[HSE06 on r2SCAN geometries] InGaZnO4 with an amorphous structure, O atom (bonded to 2 In and 1 Ga; 3.38 Å from the defect) at interstitial H (charge -1; as H on metal; nearest metals In at 1.9 Å, In at 1.9 Å, Ga at 2.8 Å, Ga at 2.8 Å and Zn at 3.2 Å) (remark: such values missed their lab check; a learned potential made the glass; usually not the lowest form at this charge; includes a lasting rearrangement of the glass): quadrupole coupling C_Q of ¹⁷O = 4.45 MHz
[LAK on r2SCAN geometries] In-Ga-O in the amorphous phase (In:Ga at. ratio 1:2), O atom (bonded to 1 In and 2 Ga; 2.82 Å from the defect) at an O vacancy holding one H (charge +1; as H on metal; the missing O was bonded to 1 In and 3 Ga; nearest metals Ga at 2.1 Å, Ga at 2.1 Å, In at 2.2 Å, Ga at 2.4 Å and Ga at 3.2 Å) (remark: such values missed their lab check; a learned potential made the glass): quadrupole coupling C_Q of ¹⁷O = 4.66 MHz
[DFT-r2SCAN] amorphous phase of In-Ga-Zn-O with 2:1:2 cation stoichiometry, O atom (bonded to 2 In and 2 Zn at 1.94 to 2.26 Å) (the lower in coupling of 2 such), pristine structure from quench run 1 (remark: such values missed their lab check; a learned potential made the glass; the sign means little, as η is near 1): quadrupole coupling C_Q of ¹⁷O = -1.98 MHz, field-gradient asymmetry η = 0.94
[HSE06 on r2SCAN geometries] amorphous Ga2O3, O atom (bonded to 3 Ga at 1.82 to 1.93 Å), defect-free, quenched sample 4 (remark: such values missed their lab check; a learned potential made the glass): quadrupole coupling C_Q of ¹⁷O = 4.10 MHz
[LAK on r2SCAN geometries] amorphous In-Ga-Zn oxide (In:Ga:Zn = 5:1:3), O atom (bonded to 2 In and 2 Zn at 1.95 to 2.17 Å), defect-free, quenched sample 2 (remark: such values missed their lab check; a learned potential made the glass): quadrupole coupling C_Q of ¹⁷O = -1.74 MHz
[LAK on r2SCAN geometries] amorphous phase of In-Ga-Zn-O with 1:3:2 cation stoichiometry, O atom (bonded to 1 In, 1 Ga and 2 Zn at 1.86 to 2.32 Å), pristine structure from quench run 5 (remark: such values missed their lab check; a learned potential made the glass): quadrupole coupling C_Q of ¹⁷O = -2.76 MHz
[HSE06 on r2SCAN geometries] amorphous phase of In-Ga-Zn-O with 1:1:4 cation stoichiometry, O atom (bonded to 1 In, 1 Ga and 2 Zn; 3.19 Å from the defect) at an O vacancy holding one H (charge +1; as H on metal; the missing O was bonded to 1 Ga and 2 Zn; nearest metals Ga at 1.7 Å, Zn at 1.9 Å, Zn at 2.9 Å, Ga at 3.4 Å and Zn at 3.4 Å) (remark: such values missed their lab check; a learned potential made the glass): quadrupole coupling C_Q of ¹⁷O = -3.00 MHz
[HSE06 on r2SCAN geometries] amorphous phase of In-Ga-Zn-O with 4:2:3 cation stoichiometry, O atom (bonded to 2 In, 1 Ga and 1 Zn; 2.50 Å from the defect) at an O vacancy holding one H (charge -1; as H on metal; the missing O was bonded to 3 In and 1 Zn; nearest metals In at 2.2 Å, In at 2.2 Å, Zn at 2.3 Å, In at 2.3 Å and Ga at 3.2 Å) (remark: such values missed their lab check; a learned potential made the glass; it may ionize in a larger cell; metals trap two of the electrons, and in HSE06 such forms are almost never as stable as charge +1): quadrupole coupling C_Q of ¹⁷O = -2.48 MHz